Calculated properties

Within OFR2, a neutral Ti$_\text{Ca}$ center in CaPbTi$_{2}$O$_{6}$ (Amm2, no. 38) (40 atoms per supercell, pure elements as reference) (remark: doubtful: it includes the strain energy of another functional's geometry) is found to have a defect formation energy of 2.6 eV. Within r²SCAN+rVV10, a neutral Mg interstitial in MgZnGe3O8 (Cm) (26-atom cell, from the pure elements) (remark: doubtful: a reported test of magnetic order or of stability may not show what is said of it) is found to have a defect formation energy of 0.7 eV. A neutral V$_\text{Mg}$ center (12-fold site) in Ba$_{2}$Mg$_{17}$ (R-3m, no. 166) (Ba-rich limit, 38-atom supercell) was studied in r²SCAN+SOC (remark: doubtful: it includes the strain energy of another functional's geometry), where its defect formation energy equals 1.0 eV. A neutral Ir$_\text{Mn}$ center in Mg$_{2}$MnIr$_{5}$B$_{2}$ (P4/mbm, no. 127) (40 atoms per supercell, pure elements as reference) was studied in optB88-vdW (remark: not the ground state; doubtful: it includes the strain energy of another functional's geometry), where its defect formation energy equals 1.7 eV. A neutral V$_\text{Sc}$ center in LiScTl$_{2}$F$_{6}$ (Fm-3m, no. 225) (40 atoms per supercell, pure elements as reference) was studied in DFT-HSE06 (remark: doubtful: it includes the strain energy of another functional's geometry), where its defect formation energy equals 13.1 eV. Within DFT-r2SCAN, a neutral Mo-on-Na antisite in Na2MoF6 (P-31m) (27-atom cell, from the pure elements) is found to have a defect formation energy of 3.3 eV. Within MACE-MPA-0 (machine-learned potential), a neutral H$_\text{i}$ center in SrPtAu$_{11}$ (P-1, no. 2) (26 atoms per supercell, pure elements as reference) is found to have a defect formation energy of 0.3 eV. A neutral Y-on-Zr antisite in YZrMo4 (F-43m) (24-atom cell, from the pure elements) was studied in r²SCAN+D3(BJ)-ATM, where its defect formation energy equals 0.8 eV. Within DFT-r2SCAN, a neutral La$_\text{In}$ center in La$_{3}$Rh$_{2}$CuIn$_{3}$ (P31m, no. 157) (27 atoms per supercell, pure elements as reference) is found to have a defect formation energy of 0.7 eV. Within DFT-HSE06, a neutral Vac$_\text{Ti}$ center in TiVN (P3m1, no. 156) (27 atoms per supercell, pure elements as reference) (remark: doubtful: it includes the strain energy of another functional's geometry) is found to have a defect formation energy of 4.2 eV. A neutral V$_\text{O}$ center (site 4 of 7) in ThTa$_{2}$O$_{7}$ (P-1, no. 2) (40 atoms per supercell, pure elements as reference) was studied in DFT-HSE06 (remark: doubtful: it includes the strain energy of another functional's geometry), where its defect formation energy equals 6.2 eV. A neutral V$_\text{Cu}$ center in CuGaSiSe$_{4}$ (I-4, no. 82) (35 atoms per supercell, pure elements as reference) was studied in DFT-HSE06 (remark: doubtful: it includes the strain energy of another functional's geometry), where its defect formation energy equals 1.7 eV. Within r²SCAN+D3(BJ)+SOC, a neutral Ir vacancy (site 3 of 4) in Sc2ZrIr9 (P4/mmm) (24-atom cell, from the pure elements) (remark: doubtful: it includes the strain energy of another functional's geometry) is found to have a defect formation energy of 2.7 eV. Within TM, a neutral Vac$_\text{V}$ center (4-fold site) in V$_{4}$C$_{3}$ (Cmmm, no. 65) (C-rich limit, 28-atom supercell) (remark: doubtful: it includes the strain energy of another functional's geometry) is found to have a defect formation energy of 3.2 eV. Within rVV10, a neutral Mo$_\text{Ti}$ center in TiMo$_{3}$S$_{6}$Se$_{2}$ (Pmm2, no. 25) (48 atoms per supercell, pure elements as reference) is found to have a defect formation energy of 0.7 eV. A neutral Si vacancy (next to 8 Mo and 2 Si) in Mo9NiSi6 (C2) (32-atom cell, from the pure elements) was studied in DFT-HSE06 (remark: doubtful: it includes the strain energy of another functional's geometry), where its defect formation energy equals 2.5 eV. Within SevenNet-0 (machine-learned potential), a neutral V vacancy in Nb2VWC3 (R3m) (28-atom cell, from the pure elements) is found to have a defect formation energy of 3.2 eV. Within SCAN+rVV10, a neutral W$_\text{Li}$ center in Li$_{2}$WF$_{6}$ (P-31m, no. 162) (27 atoms per supercell, pure elements as reference) (remark: doubtful: it includes the strain energy of another functional's geometry) is found to have a defect formation energy of 9.5 eV. Within DFT-r2SCAN, a neutral Si-on-Cu antisite (site 1 of 3) in Sr2NiCu3Si2 (P3m1) (32-atom cell, from the pure elements) is found to have a defect formation energy of 0.3 eV. A neutral V$_\text{W}$ center (site 1 of 2) in W$_{3}$MoSi$_{8}$ (Cmmm, no. 65) (24 atoms per supercell, pure elements as reference) was studied in DFT-PBEsol, where its defect formation energy equals 3.7 eV. A neutral C interstitial in LuFe4Al8 (I4/mmm) (26-atom cell, from the pure elements) was studied in optB88-vdW (remark: doubtful: it includes the strain energy of another functional's geometry), where its defect formation energy equals 1.6 eV. Within r²SCAN+SOC, a neutral Hf vacancy in Hf2GaC (R-3m) (28-atom cell, from the pure elements) (remark: doubtful: it includes the strain energy of another functional's geometry) is found to have a defect formation energy of 5.1 eV. Within r²SCAN+rVV10, a neutral Au-on-Ni antisite in ScNi2Au (P4/mmm) (32-atom cell, from the pure elements) is found to have a defect formation energy of 0.6 eV. A neutral Bi$_\text{Y}$ center in Y$_{2}$BiSbO$_{8}$ (Cmmm, no. 65) (24 atoms per supercell, pure elements as reference) was studied in DFT (LDA), where its defect formation energy equals 7.0 eV. A neutral Ni$_\text{Fe}$ center (next to 3 Co, 4 Fe, 3 Ni and 2 Pd) in Fe$_{6}$Co$_{2}$PdNi$_{3}$ (P2/m, no. 10) (24 atoms per supercell, pure elements as reference) was studied in TM (remark: doubtful: it includes the strain energy of another functional's geometry), where its defect formation energy equals -0.2 eV. A neutral V$_\text{Zr}$ center (13-fold site) in Zr$_{6}$MnSn$_{2}$ (P-62m, no. 189) (27 atoms per supercell, pure elements as reference) was studied in DFT-PBEsol, where its defect formation energy equals 2.6 eV. Within DFT-r2SCAN, a neutral V$_\text{S}$ center (site 4 of 6) in HgZnS$_{2}$ (Pm, no. 6) (24 atoms per supercell, pure elements as reference) is found to have a defect formation energy of 2.2 eV. Within DFT-PBEsol, a neutral As vacancy (site 5 of 7) in In6Ga2As7Sb (Cm) (48-atom cell, from the pure elements) (remark: doubtful) is found to have a defect formation energy of 2.2 eV. A neutral V$_\text{Ni}$ center in La$_{2}$Ni$_{2}$GeSi (P4mm, no. 99) (24 atoms per supercell, pure elements as reference) was studied in PET-OMat-S (machine-learned potential), where its defect formation energy equals 1.2 eV. A neutral V$_\text{Ca}$ center in Ca$_{3}$Ag$_{3}$As$_{2}$Sb (P31m, no. 157) (27 atoms per supercell, pure elements as reference) was studied in DFT (LDA) (remark: doubtful: it includes the strain energy of another functional's geometry), where its defect formation energy equals 3.7 eV. Within DFT-PBEsol, a neutral S interstitial in KVS2O8 (R-3) (36-atom cell, from the pure elements) is found to have a defect formation energy of 3.0 eV. A neutral Ca$_\text{i}$ center in BaCaZnS$_{3}$ (Cmcm, no. 63) (36 atoms per supercell, pure elements as reference) was studied in PET-OMat-S (machine-learned potential), where its defect formation energy equals 1.2 eV.